First-principles data

Q: What does HSE06 on r2SCAN geometries give for an O atom (of a hydroxyl; neighbours Zn at 2.03 Å (which has 4 O), In at 2.21 Å (6 O), In at 2.62 Å (6 O); H at 0.978 Å; 0.98 Å from the defect) at an O vacancy holding two H (charge +2; as one H on metal and a hydroxyl; the missing O was bonded to 1 In, 1 Ga and 2 Zn; nearest metals Ga at 1.8 Å, Zn at 2.1 Å, In at 2.3 Å, Zn at 2.5 Å and Zn at 3.3 Å) in amorphous InGaZnO4 quenched at 270 K/ps (remark: such values missed their lab check; a learned potential made the glass)?
A: The oxygen-17 quadrupolar coupling C_Q is -4.13 MHz and the quadrupolar asymmetry is 0.28.

Task: estimate the RPBE//rev-vdW-DF2 result for the loss of one H atom from adsorbed CH3C(CH2)CH3 to the Ru(10-15) surface, leaving CH3C(CH)CH3* and H*.
Answer: E_a from the adsorbed reactant 0.60 eV and E_TS relative to the gas-phase reactant -0.10 eV

Task: estimate the LDA result for RP-structured Ba3Hf2O7 (single-domain (001) film, 0% epitaxial strain, I4/mmm phase, parent Ruddlesden-Popper axes a ≤ b, T = 0 K, fixed strain) (remark: not checked against measurements).
Answer: out-of-plane ε_r between E = −1 and +1 MV/cm 22.4, electric-field-induced polarisation normal to the film plane at 1 MV/cm 1.89 μC cm⁻² and ESD (1 MV/cm, field normal to film) 0.94 J/cm³

Task: estimate the HSE06 result for V_N near the Si3N4/GaN interface on the polar faces of GaN (depth 6.0 Å in GaN, interface 2 = N-polar (000-1) GaN meeting Si3N4, 4 Ga nearest neighbours) (remark: one site in one model; shallow levels aren't counted).
Answer: equilibrium trap charge state with the Fermi level at E_v of GaN 3 e and stable defect charge state at E_F = E_C of GaN -1 e

Q: What does r2SCAN with HSE06 band edges give for Fe_i in 4H-SiC (P63mc) (optimal growth conditions for doping, Fe at -0.1 eV on a chemical-potential scale where the pure element is 0) (remark: a lower state may be missing; an unsure finite-size correction; not checked against measurements)?
A: The formation energy at the VBM for charge state +3 is 3.33 eV.

Task: estimate the rev-vdW-DF2 on r2SCAN+rVV10 geometries result for the reaction Mg-O + H2O → Mg-OH + H-O of one molecule with one Mg-O bond in amorphous CaMgSi2O6 (at one 1.91 Å bond picked as typical, with the attacked Mg bonded to 4 O, and the leaving O to 1 Si, 1 Mg and 1 Ca at angles of 98° and 142° to the bond) (remark: the same calculation in r2SCAN+rVV10 missed its lab check on reaction energies; a learned potential made the glass; other bonds change too; the search is unsure in glasses with a metal; the attacked bond doesn't fully break).
Answer: energy of reaction from the separated gas molecule and glass, negative when energetically favored 0.81 eV

Q: What does ωB97M-V//ωB97X-D3(BJ) give for the dissociation of gas-phase Hf(SiH3)Cl3⁺ into Hf(SiH3)Cl2⁺ and Cl (remark: not checked against measurements)?
A: The dissociation energy at 0 K is 3.70 eV.

Task: estimate the PBEsol + Landauer transport result for the Σ35 (513)[11-2] symmetric tilt grain boundary in fcc Ag (remark: the same calculation in r2SCAN missed its lab check).
Answer: areal resistance 0.102 fΩ m², ⟨R⟩, average electron reflection probability 8.27 % and Landauer conductance per unit area 0.8141 ×10¹⁵ S/m²

Task: estimate the r2SCAN on r2SCAN+rVV10 geometries result for a freestanding (011)-oriented HfO2 thin film 8 cation layers thick, cut from the ferroelectric orthorhombic Pca2_1 phase (polarization along c, 1 Cl⁻ adsorbed on the positive surface and 1 H⁺ on the negative surface per 37 Å² cell) (remark: not checked against measurements; sensitive to the arrangement of H).
Answer: vacuum level step across the film (positive-polarization side minus negative-polarization side) 2.74 eV

Q: What does r2SCAN+rVV10 + harmonic transition-state theory on rescaled r2SCAN geometries and vibrations give for Cl_i diffusion in Ta (Im-3m) (P_HCl = P_H2 = 1 bar, hypothetical dilute solution with compound formation suppressed) (remark: not checked against measurements)?
A: The common logarithm of the permeability coefficient in atoms per metre per second at 100 °C is -28.7, the common logarithm of the permeability coefficient in atoms per metre per second at 400 °C is -8.3 and the common logarithm of the permeability coefficient in atoms per metre per second at 800 °C is 1.2.

Q: What does HSE06 on r2SCAN geometries give for an O atom (bonded to 4 In; 2.87 Å from the defect) at an O vacancy (charge +2; the missing O was bonded to 3 In and 1 Zn; nearest metals Zn at 2.1 Å, In at 2.4 Å, In at 2.7 Å, In at 2.8 Å and Ga at 3.2 Å) in amorphous In-Ga-Zn oxide (In:Ga:Zn = 4:1:1) (remark: such values missed their lab check; a learned potential made the glass; includes a lasting rearrangement of the glass)?
A: The oxygen-17 quadrupolar coupling C_Q is -2.98 MHz.

Task: estimate the r2SCAN+rVV10 result for the etch step (*O)2SiF2 + H2(g) → (*O)SiHF2 + *OH (H2 breaking the Si-O back bond; once the site has reacted with 1 HF) on amorphous SiO2 surface with a coverage of 4.1 OH/nm² (Si site with initial bond lengths Si-F 1.57, 1.58 Å and Si-O 1.60, 1.61 Å, breaking the 1.61 Å bond, 1.45 nm² cell) (remark: one patch of a glass that a learned potential made; one site of one small amorphous model; the surface is metastable, as it has a lower form; charges from the smooth valence density).
Answer: Σq_Bader (gas-derived atoms, TS) -0.01 e and combined Bader charge of the atoms originally in the gas phase, with the products still adsorbed 0.06 e

Task: estimate the PBE0-D3(BJ)//ωB97X-D3(BJ) result for the gas-phase dissociative ionization e⁻ + GeMe(vinyl) → GeMe + C2H3⁺ + 2 e⁻ (remark: not checked against measurements).
Answer: thermodynamic threshold energy at 0 K 11.82 eV

Task: estimate the r2SCAN with HSE06 band edges result for Ti on In's site in wurtzite InN (P63mc) (remark: a further charge may be stable; this method missed its lab check).
Answer: most positive thermodynamically stable charge state 1 e and lowest charge state that is stable 0.00 e

Q: What does r2SCAN give for an In atom (bonded to 4 O at 2.03 to 2.10 Å) in amorphous In-Ga-Zn oxide (In:Ga:Zn = 10:1:1) (defect-free, quenched sample 3) (remark: such values missed their lab check, which had only other elements; a learned potential made the glass)?
A: The ¹¹⁵In NQCC (C_Q) is -113 MHz and the quadrupolar asymmetry is 0.87.

Task: estimate the r2SCAN-D4/SMD//B3LYP-D4 result for the aqueous cleavage of the Si-Si bond of Si(AsH2)(SiH3)(OH)-SiH3 (a cluster model of silicon with arsenic) by OH⁻ (3 extra explicit H2O, [etchant] = 1 M, associative pathway) (remark: this method missed its lab check; the change with temperature is unreliable).
Answer: log10 of the pseudo-first-order Eyring rate constant per bond in s⁻¹ at 80 °C and 1 mol/L etchant 4.2